DFT-PBE predicts that trigonal GeSi5 [P3m1, #156] has a lattice constant a of 3.877 Å and a unit-cell edge length c of 19.24 Å.

DFT-PBE gives the (11-20) surface of Pb2SnSSe2 [P3m1] (8.6 Å film) a mean nearest-neighbour (NN) spacing of 2.773 Å, a geometric slab thickness excluding atomic radii of 6.583 Å and a minimum distance between any two atoms of 2.632 Å.